MgTiZn in P4/nmm by MACE-MPA-0 (machine-learned potential) (remark: doubtful: it relaxed to a cell whose proportions differ from the given one's by over 8%) → shear modulus (Hill average) 21.15 GPa, Young's modulus (Hill average) 57.22 GPa, elastic constant C11 93.17 GPa, elastic constant C12 37.51 GPa, elastic constant C13 63.95 GPa, elastic constant C33 67.12 GPa
Mg3HgS4 in P-43m by DFT-LDA → shear modulus (Hill average) 17.90 GPa, Young's modulus (Hill average) 49.02 GPa, elastic constant C11 75.55 GPa, elastic constant C12 56.09 GPa, elastic constant C44 26.89 GPa
Rb4GaBr5 in I4 by PET-OMat-S (machine-learned potential) → shear modulus (Hill average) 5.79 GPa, Young's modulus (Hill average) 14.86 GPa, elastic constant C11 23.98 GPa, elastic constant C12 6.83 GPa, elastic constant C13 4.24 GPa, elastic constant C33 24.32 GPa
In2NbVO8 in P2 by GGA-PBEsol → shear modulus (Hill average) 56.10 GPa, Young's modulus (Hill average) 151.7 GPa, highest zone-centre vibration of the computed cell 798.7 cm⁻¹, Poisson's ratio (Hill average) 0.352, longitudinal speed of sound in a polycrystal 6.391 km/s, transverse speed of sound in a polycrystal 3.053 km/s
V3Co6ZnGa2 in Immm by PET-OMat-S (machine-learned potential) → shear modulus (Hill average) 98.91 GPa, Young's modulus (Hill average) 254.4 GPa, highest zone-centre vibration of the computed cell 284.6 cm⁻¹, energy of mixing from VCo2Ga and VCo2Zn in the Fm-3m structure 1.290 meV/atom, Poisson's ratio (Hill average) 0.286, longitudinal speed of sound in a polycrystal 6.312 km/s
Mg2CuGaS4 in I-42m by r²SCAN → shear modulus (Hill average) 26.71 GPa, Young's modulus (Hill average) 71.17 GPa, elastic constant C11 89.85 GPa, elastic constant C12 60.33 GPa, elastic constant C13 59.91 GPa
NiAu4Cu in P4/mmm by SevenNet-l3i5 (machine-learned potential) → shear modulus (Hill average) 10.54 GPa, Young's modulus (Hill average) 30.67 GPa, elastic constant C11 123.9 GPa, elastic constant C12 116.8 GPa, elastic constant C13 110.7 GPa, elastic constant C33 111.6 GPa
Sc2SiO5 in Cmc21 by MACE-MPA-0 (machine-learned potential) → shear modulus (Hill average) 66.93 GPa, Young's modulus (Hill average) 168.8 GPa, Poisson's ratio (Hill average) 0.261, longitudinal speed of sound in a polycrystal 7.725 km/s, transverse speed of sound in a polycrystal 4.393 km/s, elastic Debye temperature 637.7 K